Computed values

1. InCoTiSe3 (P21/m, no. 11), neutral indium monovacancy, pure-element reservoirs, 36-atom supercell: PET-OMat-S (machine-learned potential) E_f 0.12 eV
2. In2Ga2P3As (Amm2, no. 38), neutral phosphorus-on-indium antisite defect, pure-element reservoirs, 32-atom supercell: r2SCAN+D3(BJ)-ATM E_f 2.64 eV
3. CsScCdCl6 (P312, no. 149), neutral cadmium-on-chlorine antisite defect, pure-element reservoirs, 27-atom supercell: HSE06 E_f 4.35 eV
4. IrCo2Ni2Al5 (P4mm, no. 99), neutral nickel monovacancy (next to 8 Al, 2 Co and 4 Ni), pure-element reservoirs, 40-atom supercell: PET-OMat-S (machine-learned potential) E_f 1.31 eV
5. Sc5SbBi4 (Immm, no. 71), neutral bismuth monovacancy (site 2 of 2), pure-element reservoirs, 30-atom supercell: PBEsol E_f 2.76 eV
6. SnPtS2Se2, neutral selenium monovacancy (next to 1 Pt and 2 Sn) in a sheet, pure-element reservoirs, 36-atom supercell: r2SCAN+D3(BJ)-ATM (remark: doubtful: it includes the strain energy of another functional's geometry) E_f 1.42 eV
7. YCuO3 (Pnma, no. 62), neutral oxygen monovacancy (next to 1 Cu), pure-element reservoirs, 40-atom supercell: PBEsol (remark: doubtful) E_f 1.68 eV
8. KSrBr3 (R-3, no. 148), neutral strontium monovacancy, pure-element reservoirs, 30-atom supercell: vdW-DF3-opt2 (remark: doubtful: it includes the strain energy of another functional's geometry) E_f 7.76 eV
9. PbSn2Te3 (Immm), neutral Pb vacancy, 30-atom cell, from the pure elements: AM05 (remark: doubtful: it includes the strain energy of another functional's geometry) E_f 0.85 eV
10. YHf3N4 (P63/mmc, no. 194), neutral hafnium monovacancy (site 1 of 2), pure-element reservoirs, 48-atom supercell: MACE-MPA-0 (machine-learned potential) E_f 2.18 eV
11. Ba2Au3Si (Pmm2, no. 25), neutral silicon monovacancy, pure-element reservoirs, 24-atom supercell: r²SCAN E_f 0.59 eV
12. Ba3Rh2BiO9 (P-3m1), neutral C interstitial, 30-atom cell, from the pure elements: optB88-vdW (remark: doubtful: it includes the strain energy of another functional's geometry) E_f -0.16 eV
13. Hf2ZrSn2S10 (Cm), neutral Zr-on-Sn antisite (site 2 of 2), 30-atom cell, from the pure elements: rVV10 (remark: doubtful: it relaxed to a cell whose proportions differ from the given one's by over 8%) E_f -3.76 eV
14. FeAlSi (I4mm, no. 107), neutral iron-on-aluminum antisite defect, pure-element reservoirs, 27-atom supercell: OFR2 (remark: doubtful: it includes the strain energy of another functional's geometry) E_f 0.30 eV
15. Ga8P3As5 (R3m, no. 160), neutral interstitial oxygen atom, pure-element reservoirs, 48-atom supercell: r2SCAN+D4 (remark: doubtful: it includes the strain energy of another functional's geometry) E_f -1.66 eV
16. Zr3RhGa5 (P31m, no. 157), neutral gallium monovacancy (9-fold site), pure-element reservoirs, 27-atom supercell: r2SCAN+rVV10 E_f 1.80 eV